Calculated properties

Formula	Space group	System	Method	Result
SbNbBi2Br2	P-6m2	-	MS2	mean density of states in a window of roughly ±0.2 eV centred on EF 0.479 states/eV per atom
1T-VSe2	P-3m1	on the lattice of PtSe2	LDA (VWN)	mean density of states in a window of roughly ±0.2 eV centred on EF 1.141 states/eV per atom; average Fermi velocity 2.017 10⁵ m/s; spin polarisation of the electronic states near the Fermi level 78.15 %; maximum site-projected spin moment 1.256 μB
KNaGeAs2	Ima2	-	WC	me* 0.92 m₀
HfZr2TiO8	C222	+2% biaxial strain in the (001) plane	DFT-PBEsol	average volume per atom 14 Å3/atom